DFT results

compound  space group  method  result
CaMg$_5$S$_6$  #12  r²SCAN  r2SCAN band gap at 300 K 3.45 eV
Cu$_2$MnGeS$_4$  #121  r²SCAN  ω$_{max}$ 386 cm^-1; frequency of the highest longitudinal optical (LO) mode at the Γ point 380 cm^-1; average phonon frequency 209 cm^-1; equivalent Debye temperature for the first phonon frequency moment 401 K; widest gap in the phonon density of states 65 cm^-1; zero-point vibrational energy (ZPVE) 38.8 meV per atom